When MgHf2B3 (P-3m1) is calculated with r2SCAN meta-GGA, the net magnetic moment μ is 0.0 μB per atom.
We ran optB86b-vdW on PbBi2O4 (C2) and found that its net magnetic moment μ is 0.0 μB per atom.
We ran r2SCAN meta-GGA on Pb₃BiRu₄O₁₄ (C2) (remark: the magnetic order is undecided) and found that its net magnetic moment μ is 0.0 μB per atom.
When luzonite-type In₀.₇₅Ga₀.₂₅As (P4̄3m) is calculated with HSE06+D3, the net magnetic moment μ is 0.0 μB per atom.
We ran r2SCAN meta-GGA on Sc3Ga4Al7 (C2/m) and found that its net magnetic moment μ is 0.0 μB per atom.
We ran r2SCAN meta-GGA on Re3Al2B (P4132) and found that its net magnetic moment μ is 0.0 μB per atom.
We ran r2SCAN+rVV10 on ZnInO(PO₄) (Pnnm) and found that its net magnetic moment μ is 0.0 μB per atom.
We ran r2SCAN meta-GGA on Pd₄V₃Mo₄N₅ (P6̄m2) and found that its net magnetic moment μ is 0.0 μB per atom.
We ran r2SCAN meta-GGA on TlCa₃InTe₄ (P3̄m1) and found that its net magnetic moment μ is 0.0 μB per atom.
We ran r2SCAN+rVV10 on OsPt₃Sb₃As₃Te₂ (P2₁) and found that its net magnetic moment μ is 0.0 μB per atom.
When PbSnGe₂Te₄ (R3m) is calculated with r2SCAN+rVV10, the net magnetic moment μ is 0.0 μB per atom.
When BaAg₂SiS₄ (I4̄2m) is calculated with r2SCAN+rVV10, the net magnetic moment μ is 0.0 μB per atom.